Computed values

## cubic zirconium trialuminide (Al3Zr) (space group Pm-3m), 0.2 atomic percent excess aluminum
PBEsol + dilute-defect thermodynamics results
remark: the same calculation in r2SCAN missed its lab check on diffusion in compounds
Q_eff (E_f + E_m) for diffusion via Al vacancies at 300 °C: 1.90 eV
Q_eff (E_f + E_m) for diffusion via Zr vacancies at 300 °C: 3.40 eV
E_a = E_f + E_m for diffusion mediated by Al antisite-vacancy pairs at 300 °C, effective value: 3.98 eV
E_a = E_f + E_m for diffusion mediated by Zr antisite-vacancy pairs at 300 °C, effective value: 3.83 eV
apparent activation energy for interstitial-mediated diffusion at 300 °C, Al interstitial, formation plus migration: 3.33 eV
apparent activation energy for interstitial-mediated diffusion at 300 °C, Zr interstitial, formation plus migration: 6.19 eV

## a single W adatom on Cu(100) under 3% of biaxial tension
r2SCAN+rVV10 results
remark: the adatom is metastable, as it's lower once it enters or rearranges the surface; functionals disagree on its spin
energy change on exchange with a surface atom: -1.326 eV

## Y,Ga-codoped polar orthorhombic (Pca2_1) ZrO2 with Y on 3.12% and Ga on 3.12% of the cation sites and compensating vacancies on 1.56% of the O sites, all stresses relaxed to zero, one SQS model Zr30YGaO63, homogeneous (not domain-wall) switching with polar and spacer layers swapped
r²SCAN results
remark: not checked against measurements
activation barrier for ferroelectric switching: 27.9 meV per formula unit
energy of the switched state referenced to the as-built state, dopants staying on the same sites: 12.5 meV per formula unit
switched charge density along c divided by two (P_s): 45.6 μC/cm2

## amorphous InGaZnO4 (cooled at 3 K/ps), O atom (bonded to 1 In and 3 Ga; 3.10 Å from the defect) at an O vacancy (charge 0; the missing O was bonded to 3 In and 1 Zn; nearest metals In at 1.4 Å, In at 2.0 Å, In at 2.7 Å, Zn at 2.7 Å and Ga at 3.1 Å)
r²SCAN results
remark: not checked against measurements; a learned potential made the glass; it may ionize in a larger cell; with the core hole its sign may differ
initial-state ΔBE(O 1s) vs. the O mean in the defect-free film: 0.30 eV
initial-state chemical shift of the O 1s XPS binding energy from the same atom's defect-free value: 0.00 eV

## C15 Pt2Ca, r2SCAN-relaxed structure
PBEsol results
areal ballistic conductance for transport normal to the (001) plane: 0.678 ×10¹⁵ S/m²
areal ballistic conductance for transport normal to the (110) plane: 0.699 ×10¹⁵ S/m²
areal ballistic conductance for transport normal to the (111) plane: 0.658 ×10¹⁵ S/m²

## asymmetric 27.8° grain boundary (2 -8 7)/(-10 4 1) (Σ13) in fcc Al
LAK + Landauer transport results
remark: the same calculation in r2SCAN missed its lab check
specific resistance: 0.385 fΩ m²
mean electron reflectivity seen from the (2 -8 7) grain: 33.5 %
mean electron reflectivity seen from the (-10 4 1) grain: 35.8 %
areal Landauer conductance: 0.8994 ×10¹⁵ S/m²

## interstitial N2 molecule in amorphous In-Ga-Zn oxide (In:Ga:Zn = 1:2:1), charge: 0, species: N2 molecule, metal–N bonds: none
r²SCAN results
remark: a learned potential made the glass
N–N bond length: 1.094 Å
ω_max of the defect (harmonic, host fixed): 2392 cm^-1
Bader charge averaged over those N atoms: -0.04 e

## an isolated pair of neutral C and Xe atoms, lowest electronic state found, relative to the separate atoms
scalar-relativistic MP2 results
remark: not checked against measurements
potential energy of interaction with the atoms 0.45 Å apart: 945.5 eV
potential energy of interaction with the atoms 0.5 Å apart: 709.1 eV
potential energy of interaction with the atoms 0.6 Å apart: 411.1 eV
potential energy of interaction with the atoms 0.7 Å apart: 251.3 eV
potential energy of interaction with the atoms 0.8 Å apart: 162.7 eV
potential energy of interaction with the atoms 0.9 Å apart: 108.6 eV

## cyclo[CH(O)CH2CHCHCHCH]_ads → cyclo[CH(O)CHCHCHCHCH]_ads + H_ads at the rhodium (111) surface
optB88-vdW//rev-vdW-DF2 results
remark: not checked against measurements
ΔE_rxn (species adsorbed separately): -0.43 eV

## gaseous GeMe3(NSi2H6)⁺, doublet, cation of: (disilylamino)trimethylgermane
ωB97X-D3(BJ) results
∠(C–Ge–N)_max: 106 degrees

## H-transfer step from adsorbed CH3C(CH2)CH3 to the Ru(10-11) surface, CH3C(CH2)CH3* → CH3C(CH)CH3* + H*
r2SCAN+rVV10//rev-vdW-DF2 results
remark: not checked against measurements
ΔE_rxn (species adsorbed separately): -0.48 eV

## Zr-doped Sr3Ti2O7 (Ruddlesden-Popper phase, 2 Ti replaced per 2 formula units), lowest arrangement found, stress-free, space group P21, the ideal Ruddlesden-Popper cell's axes a ≤ b
LDA results
remark: not checked against measurements
lattice parameter a: 3.971 Å
cell length b: 3.971 Å
lattice parameter c: 20.228 Å
formula-unit volume: 159.44 Å³
mean interoctahedral B–X–B bond angle: 166.0 degrees
maximum angular distortion of the unit cell from 90°: 0.7 degrees

## Ge (space group Fd-3m), ordered alloy with Si on 1 of 8 Ge sites, neutral Ge7Si cell of symmetry P-43m, in tension along [111], other stresses relaxed
r²SCAN results
true stress at 15% elongation: 15.0 GPa
true stress at 17.5% elongation: 15.4 GPa
true stress at 20% elongation: 15.1 GPa
true stress at 22.5% elongation: 13.8 GPa

## hexagonal AlNi8Lu3 (space group P6_3/mmc), r2SCAN-relaxed structure
PBEsol results
areal ballistic conductance for transport normal to the (0001) plane: 0.470 ×10¹⁵ S/m²
areal ballistic conductance for transport normal to the (10-10) plane: 0.301 ×10¹⁵ S/m²
areal ballistic conductance for transport normal to the (11-20) plane: 0.306 ×10¹⁵ S/m²
areal ballistic conductance for transport normal to the (10-11) plane: 0.328 ×10¹⁵ S/m²

## [Ru(C2H3N3)(H2O)5]2+ cation in aqueous media, octahedral, singlet, ligand bound by 1 ring N, protonated at ring N; ligand, in any protonation state: 1,2,4-triazole
B3LYP-D4/C-PCM with no outer waters results
bond length r(O-H) at the H bearing the most positive charge: 0.972 Å
ZPE: 496.1 kJ mol⁻¹
ruthenium coordination number (CN): 6

## P21/c monoclinic phase of Hf0.5Zr0.5O2 with Y dopants at 12.5% of cation sites and charge-neutralizing O vacancies at 3.12% of sites, no applied stress, one SQS realization with cell contents Hf14Zr14Y4O62
LDA results
remark: not checked against measurements
ΔE relative to the polar Pca2_1 phase: -15.0 meV per formula unit